{"compound": "YCo2Zn", "space_group": "R3m, No. 160", "method": "PBEsol", "cell parameter a [Å]": 3.980, "c-axis length [Å]": 14.29, "density [g cm⁻³]": 6.915, "average nearest-neighbour interatomic distance [Å]": 2.478}
{"compound": "epsilon-triiron nitride", "method": "HSE06", "magnetic moment [μ_B/atom]": 2.42, "lab value": "saturation moment per atom = 1.51 μB (average per Fe atom)"}
{"compound": "SnZr2S2Se4", "space_group": "C2", "method": "r²SCAN+rVV10", "remark": "doubtful: the gap is so narrow that the bands may be inverted", "hole effective mass (harmonic mean over directions) [m0]": 0.631}
{"compound": "Al2BP2As", "space_group": "I-4m2", "system": "-0.8% biaxial strain in the (001) plane", "method": "r2SCAN", "strain energy per atom [meV atom⁻¹]": 1.299, "half-trace of the in-plane stress tensor (compression negative) [GPa]": -1.425}